Q: What does r2SCAN give for Hf$_3$Sn in P6$_3$/mmc, #194?
A: The hafnium 5d occupation number per atom is 3.1, the band center ε_5d − E$_F$ of occupied Hf states is -1.92 eV, the tin 5s occupation number per atom is 1.2, the band center ε_5s − E$_F$ of occupied Sn states is -8.53 eV, the tin 5p occupation number per atom is 3.0 and the band center ε_5p − E$_F$ of occupied Sn states is -3.45 eV.

Task: estimate the r2SCAN result for Sr2Pa2O5Se2 in I4/mmm.
Answer: protactinium 6d occupation number per atom 1.7, occupied Pa 6d band center relative to the valence band maximum -4.08 eV, protactinium 5f occupation number per atom 1.5, occupied Pa 5f band center relative to the valence band maximum -2.82 eV, oxygen 2p occupation number per atom 4.7 and occupied O 2p band center relative to the valence band maximum -3.37 eV

Task: estimate the r2SCAN+U+rVV10 result for MnAl$_2$I$_6$Br$_2$ in C2/m, #12.
Answer: manganese 3d occupation number per atom 5.3, occupied Mn 3d band center relative to the valence band maximum -3.84 eV, aluminum 3p occupation number per atom 1.7, iodine 5p occupation number per atom 5.3, occupied I 5p band center relative to the valence band maximum -1.76 eV and bromine 4p occupation number per atom 5.4

Q: What does r2SCAN give for Hf$_2$ZrIrN in Cmcm, #63?
A: The hafnium 5d occupation number per atom is 2.8, the band center ε_5d − E$_F$ of occupied Hf states is -2.76 eV, the zirconium 4d occupation number per atom is 2.9, the band center ε_4d − E$_F$ of occupied Zr states is -2.48 eV, the iridium 5d occupation number per atom is 7.9 and the band center ε_5d − E$_F$ of occupied Ir states is -3.36 eV.